Simulation summary

1. RhPdZnGa (F-43m, no. 216): r²SCAN average Bader charge of Rh -0.61 e, average Bader charge of Pd -0.51 e, average Bader charge of Zn 0.51 e, average Bader charge of Ga 0.61 e
2. Hf₂NiCu₃In₂ (P3m1, no. 156): r²SCAN average Bader charge of Hf 1.57 e, average Bader charge of Ni -0.92 e, average Bader charge of Cu -0.72 e, average Bader charge of In -0.03 e
3. ThZnGe₂ (I4/mmm, no. 139): r²SCAN average Bader charge of Th 1.71 e, average Bader charge of Zn 0.12 e, average Bader charge of Ge -0.92 e
4. RbPbPSe₄ (P2₁/m, no. 11): r²SCAN+rVV10 average Bader charge of Rb 0.82 e, average Bader charge of Pb 1.04 e, average Bader charge of P 0.55 e, average Bader charge of Se -0.60 e
5. BaSrZnAl (R3m, no. 160): r²SCAN+rVV10 average Bader charge of Ba 0.85 e, average Bader charge of Sr 0.90 e, average Bader charge of Zn -1.33 e, average Bader charge of Al -0.43 e
6. BaFe₃As₃ (P2₁/m, no. 11): r²SCAN average Bader charge of Ba 1.36 e, average Bader charge of Fe 0.39 e, average Bader charge of As -0.85 e
7. KY₂OsO₆ (P2₁/c, no. 14): r²SCAN average Bader charge of K 0.81 e, average Bader charge of Y 2.24 e, average Bader charge of Os 2.34 e, average Bader charge of O -1.27 e
8. C₄H₁₀CuN₂O₄ (C2/m, no. 12): r²SCAN+rVV10 average Bader charge of N -1.16 e, average Bader charge of H 0.28 e, average Bader charge of Cu 1.16 e, average Bader charge of C 0.85 e, average Bader charge of O -1.26 e
9. K6TeBr4 (Cmcm): r²SCAN+rVV10 average Bader charge of K 0.82 e, average Bader charge of Te -1.52 e, average Bader charge of Br -0.85 e
10. Ho₂Pt (Pnma, no. 62): r²SCAN average Bader charge of Ho 1.37 e, average Bader charge of Pt -2.74 e
11. Rb₂PuI₄Br₂ (C2/m, no. 12): r²SCAN+U average Bader charge of Rb 0.87 e, average Bader charge of Pu 1.94 e, average Bader charge of I -0.60 e, average Bader charge of Br -0.65 e
12. Ag3Br3F (Cmcm): r²SCAN+rVV10 average Bader charge of Ag 0.66 e, average Bader charge of Br -0.42 e, average Bader charge of F -0.72 e
13. C4H14Cl4CuN2 (P21/c): r²SCAN+rVV10 average Bader charge of N -1.13 e, average Bader charge of H 0.23 e, average Bader charge of Cu 0.99 e, average Bader charge of C 0.15 e, average Bader charge of Cl -0.65 e
14. SrCaYBiO₆ (P-4n2, no. 118): r²SCAN average Bader charge of Sr 1.64 e, average Bader charge of Ca 1.64 e, average Bader charge of Y 2.21 e, average Bader charge of Bi 2.63 e, average Bader charge of O -1.35 e
15. Y2TiMoO8 (I-4): r²SCAN average Bader charge of Y 2.31 e, average Bader charge of Ti 2.27 e, average Bader charge of Mo 2.81 e, average Bader charge of O -1.21 e
16. NiPd₆Cu₂ (Fmmm, no. 69): r²SCAN average Bader charge of Ni 0.36 e, average Bader charge of Pd -0.15 e, average Bader charge of Cu 0.26 e
17. ordered Ta₀.₅Nb₀.₅Ga (Pmc2₁, no. 26): r²SCAN average Bader charge of Ta 0.88 e, average Bader charge of Nb 0.89 e, average Bader charge of Ga -0.88 e
18. Ba5RhAu2 (Pbam): r²SCAN average Bader charge of Ba 1.01 e, average Bader charge of Rh -1.90 e, average Bader charge of Au -1.57 e
19. Ni₃Au₂Ga₂ (R-3m, no. 166): r²SCAN average Bader charge of Ni -0.08 e, average Bader charge of Au -0.37 e, average Bader charge of Ga 0.49 e
20. BiCuNiSe₃ (P2₁2₁2₁, no. 19): r²SCAN average Bader charge of Bi 0.97 e, average Bader charge of Cu 0.43 e, average Bader charge of Ni 0.34 e, average Bader charge of Se -0.58 e
21. LaCuO3 (Pbcm): r²SCAN average Bader charge of La 2.19 e, average Bader charge of Cu 1.24 e, average Bader charge of O -1.14 e
22. Y₄AlTe₃ (Cmmm, no. 65): r²SCAN+rVV10 average Bader charge of Y 1.60 e, average Bader charge of Al -1.94 e, average Bader charge of Te -1.49 e
23. BaAgPuS₃ (Cmcm, no. 63): r²SCAN+rVV10 average Bader charge of Ag 0.23 e, average Bader charge of Ba 1.50 e, average Bader charge of Pu 1.78 e, average Bader charge of S -1.17 e
24. TaRhPd₂ (P4/mmm, no. 123): r²SCAN average Bader charge of Ta 1.58 e, average Bader charge of Rh -0.58 e, average Bader charge of Pd -0.50 e
25. SmScGe (I4/mmm, no. 139): r²SCAN average Bader charge of Sm 1.30 e, average Bader charge of Sc 1.05 e, average Bader charge of Ge -2.27 e
26. Ba₂CrUS₆ (C2/m, no. 12): r²SCAN average Bader charge of Ba 1.54 e, average Bader charge of Cr 1.45 e, average Bader charge of U 2.12 e, average Bader charge of S -1.11 e
27. C₈H₇I₂NS₂ (Pna2₁, no. 33): r²SCAN+rVV10 average Bader charge of C 0.07 e, average Bader charge of H 0.08 e, average Bader charge of N -1.31 e, average Bader charge of S 0.22 e, average Bader charge of I -0.10 e
28. Mg₁₆Al₁₃ (R3m, no. 160): r²SCAN average Bader charge of Mg 1.38 e, average Bader charge of Al -1.70 e
29. LaRhPtSb₂ (P4/nmm, no. 129): r²SCAN average Bader charge of La 1.63 e, average Bader charge of Rh -0.71 e, average Bader charge of Pt -1.26 e, average Bader charge of Sb 0.17 e
30. Ti₂Ni₉Ir (C2/m, no. 12): r²SCAN average Bader charge of Ti 1.48 e, average Bader charge of Ni -0.24 e, average Bader charge of Ir -0.80 e
31. C₂₄H₂₄I₂S₂Si₂ (P-1, no. 2): r²SCAN+rVV10 average Bader charge of Si 2.93 e, average Bader charge of C -0.31 e, average Bader charge of H 0.03 e, average Bader charge of S 0.21 e, average Bader charge of I 0.11 e
32. TlCl (thallium monochloride) (Cmcm, no. 63): r²SCAN+rVV10 average Bader charge of Tl 0.72 e, average Bader charge of Cl -0.72 e